Calculated properties

Calculations on V2CoNi3 (P4/mmm, No. 123) with HSE06 (remark: doubtful: the cell isn't fully relaxed) yield an E_f of -0.1 eV atom⁻¹.
Calculations on Zn2Si2P3As (C2, No. 5) with HSE06 yield an E_f of -0.4 eV atom⁻¹.
Calculations on Nb6WSi (Pm-3, No. 200) with r2SCAN yield an E_f of -0.2 eV atom⁻¹.
With GAM, we obtain for V2Co3Ni3 (Pmmm, No. 47) (remark: doubtful: it includes the strain energy of another functional's geometry) an E_f of 0.0 eV atom⁻¹.
Calculations on RuVCoGa (F-43m, No. 216) with r2SCAN-L yield an E_f of -0.4 eV atom⁻¹.
Calculations on ZnTeSe2 (C2/m) with vdW-DF3-opt2 yield an E_f of -0.2 eV atom⁻¹.
Calculations on CoFe2 (Cmcm, No. 63) with PBEsol (remark: doubtful) yield an E_f of 0.0 eV atom⁻¹.
Calculations on C6H6N2OTe2 (P2_1, No. 4) with LDA (remark: doubtful: it includes the strain energy of another functional's geometry) yield an E_f of 0.0 eV atom⁻¹.
Calculations on Li2NbVS4 (P-6m2) with r2SCAN yield an E_f of -1.4 eV atom⁻¹.
Calculations on Cd2Pb3O8 (C2/m, No. 12) with TPSS (remark: doubtful: it includes the strain energy of another functional's geometry) yield an E_f of -0.9 eV atom⁻¹.
With PBEsol, we obtain for ZnTiCl6 (R-3, No. 148) an E_f of -1.4 eV atom⁻¹.
With PBEsol, we obtain for WCo4 (I4/m, No. 87) an E_f of 0.0 eV atom⁻¹.
Calculations on SnGeO3 (Cmcm) with HSE06 yield an E_f of -1.4 eV atom⁻¹.
With PET-OMat-S (machine-learned potential), we obtain for Mn2CuPb (F-43m, No. 216) an E_f of 0.5 eV atom⁻¹.
Calculations on RuAgCo (P3m1) with r2SCAN (remark: doubtful: it includes the strain energy of another functional's geometry) yield an E_f of 0.3 eV atom⁻¹.
With HSE06, we obtain for Ti3Pt (Pm-3m, No. 221) (remark: doubtful: it includes the strain energy of another functional's geometry) an E_f of -0.5 eV atom⁻¹.
With TPSS, we obtain for NbRu4Al3 (Cmmm, No. 65) (remark: doubtful: it includes the strain energy of another functional's geometry) an E_f of -0.6 eV atom⁻¹.
With PBEsol, we obtain for InGa3N3As (R3m, No. 160) an E_f of -0.3 eV atom⁻¹.
With r2SCAN, we obtain for Sn5Se4Te (Immm) an E_f of -0.4 eV atom⁻¹.
Calculations on ZrTiSnS6 (R3, No. 146) with PET-MAD-S 1.6+D3(BJ) (machine-learned potential) yield an E_f of -1.3 eV atom⁻¹.
Calculations on Ag4SiCSe6 (Pm, No. 6) with PBEsol yield an E_f of 0.1 eV atom⁻¹.
With r2SCAN, we obtain for MgCdZn2S4 (I-4m2, No. 119) an E_f of -0.9 eV atom⁻¹.
With rev-vdW-DF2, we obtain for W4SeTe7 (P3m1, No. 156) an E_f of -0.1 eV atom⁻¹.
Calculations on Lu4ZrSn3O14 (R-3m, No. 166) with HSE06 yield an E_f of -2.9 eV atom⁻¹.
Calculations on Co5Cu4 (I4/mmm, No. 139) with MS-B86bl (remark: doubtful: it includes the strain energy of another functional's geometry) yield an E_f of 0.1 eV atom⁻¹.
Calculations on Ba2Sb3AsP2 (P1) with r2SCAN yield an E_f of -0.7 eV atom⁻¹.
With r2SCAN+D3(BJ), we obtain for VMoS3Se (P3m1) an E_f of -1.0 eV atom⁻¹.
Calculations on SrPdTe (I4_1md, No. 109) with MS2 yield an E_f of -1.2 eV atom⁻¹.
Calculations on MgCu2ZnO4 (Pmm2, No. 25) with HSE06 (remark: doubtful: it includes the strain energy of another functional's geometry) yield an E_f of -1.1 eV atom⁻¹.
With LDA, we obtain for ZrMo2O8 (C2/m, No. 12) (remark: doubtful: it includes the strain energy of another functional's geometry) an E_f of -2.7 eV atom⁻¹.
With RPA@r2SCAN, we obtain for BaNiIrSi2 (I-4m2, No. 119) an E_f of -0.6 eV atom⁻¹.
With PBEsol, we obtain for NiPtSi2 (Pmc2_1, No. 26) an E_f of -0.7 eV atom⁻¹.